Calculated properties

crystal	system	functional	remark	result
a-SiCN:H with 39 at.% H (modeled as Si36N22C28H54)	reaction Si-CH3 + CH3OH → Si-OCH3 + CH4 of one molecule with one Si-CH3 bond, one representative reaction site, r(Si–C) = 1.87 Å, first shell of attacked Si: 1 H + 3 C, of leaving C: 3 H + 1 Si, at 105°, 113° and 114° from the C–Si bond	r²SCAN+rVV10	the glass is a bond-switching model	calculated band gap at Γ of the host cell before the molecule is added 3.89 eV; calculated HOMO–LUMO gap of the reactant-complex cell at Γ 3.92 eV; calculated transition-state band gap at Γ 3.86 eV; calculated Γ–Γ gap of the periodic cell in the product configuration 3.88 eV
a-HfO2	reaction Hf-O + HF → Hf-F + H-O of one molecule with one Hf-O bond, single representative site, r(Hf–O) = 2.17 Å, 7 O on the attacked Hf, 4 Hf on the leaving O, angles to the bond 101°/106°/130°	PBE0-D3(BJ) on r²SCAN+rVV10 geometries	a learned potential made the glass; the molecule splits at another bond first; the attacked bond doesn't fully break	calculated Γ–Γ gap of the periodic cell in the product configuration 6.16 eV
a-La2Si2O7	reaction Si-O + H2O → Si-OH + H-O of one molecule with one Si-O bond, attack at Si with 4 O nearest neighbors, breaking a typical 1.59 Å bond to O, which has 1 Si and 2 La neighbors and bond angles of 95° and 119° with that bond	PBE0-D3(BJ) on r²SCAN+rVV10 geometries	a learned potential made the glass; the attacked bond doesn't fully break	calculated transition-state band gap at Γ 6.64 eV; calculated Γ–Γ gap of the periodic cell in the product configuration 6.45 eV
densified amorphous SiO2 network	reaction Si-O + HF → Si-F + H-O of one molecule with one Si-O bond, at one Si–O–Si linkage of 123°, 1.64 Å breaking bond selected for a low-energy final state, target Si bonded to 4 O, leaving O to 2 Si	r²SCAN+rVV10	the glass is a bond-switching model	calculated band gap at Γ of the host cell before the molecule is added 6.28 eV; calculated HOMO–LUMO gap of the reactant-complex cell at Γ 6.27 eV; calculated Γ–Γ gap of the periodic cell in the product configuration 6.18 eV